DFT results

When the (001) surface of CaO2 [Immm] (6.8 Å film) is calculated with DFT (PBEsol), the E_vac − E_VBM is 3.65 eV.

When a (010)-oriented film of SrNiF4 (film thickness ~7 Å, plane indexed on the ordered lattice, Br replacing the outermost F atoms) is calculated with HSE06 hybrid DFT, the E_vac − E_VBM is 7.96 eV.